Simulation summary

crystal  case  functional  remark  result
amorphous SiO₂ surface with 4.1 OH groups per nm²  band of the symmetric C-H stretch of CH2 bonded to C and N (2 modes per cell) at the reacting site before the step O-H* + (O)2Hf(NEtMe)2* → (O)3Hf(NEtMe)* + HNEtMe (earlier: Hf(NEtMe)4 binds at O-H and loses NEtMe as HNEtMe, then the grafted group loses NEtMe as HNEtMe to another O-H), cell area 1.5 nm²  r²SCAN+rVV10  one small patch, and a learned potential made the glass  bond length averaged over the stretching bonds 1.101 Å; Cartesian IFC between the bonded atoms in the bond direction 27.5 eV/Å²
O vacancy in the vicinity of the a-SiO₂/a-La₂O₃ interface  at a depth of 4.4 Å in amorphous SiO₂ from interface 1, 2-fold coordinated by Si  HISS  one site in one model; shallow levels aren't counted; includes a wider rearrangement of the stack  stable charge state q at EF = EV (amorphous La₂O₃) 2 e; q at EF = E_CBM of amorphous La₂O₃ 0.00 e
adsorbate-free monoclinic HfO₂(-111) surface  ordered monolayer of the carboxylic acid C8H8O2 (R-COOH → RCOO* + H*, R = benzyl, H* on a surface anion)  rev-vdW-DF2  this kind of calculation missed its lab check  energetically most favourable coverage on a per-molecule basis, of 2.29 and 4.58 2.29 molecules/nm²
single Ir adatom on graphene under 1.5% of biaxial tension  -  r²SCAN+rVV10  -  shortest adatom–C bond length at the global-minimum site 2.06 Å; adatom height at the lowest-energy site, relative to the outermost atom of the clean surface 2.10 Å; QTAIM (Bader) charge at the minimum-energy site 0.12 e; adatom spin moment magnitude (Hirshfeld) at the preferred adsorption site 1.02 μ_B